Calculated properties

DD-PBE0 on HSE06 geometries gives Te on P's site next to a vacancy of Ga in zinc-blende GaP (F-43m) (charge +1, spin 3/2, about C3v symmetry, nucleus: P with 4 Ga at 2.36 to 2.37 Å, 3.79 Å from the atom with the most spin, mean of 3 alike) (remark: the ground state is unsure; the isotropic part lacks core polarization) an isotropic hfcc a(³¹P) of 13.0 MHz and a dipolar ³¹P hyperfine coupling T (A∥ = A_iso + 2T) of 6.57 MHz.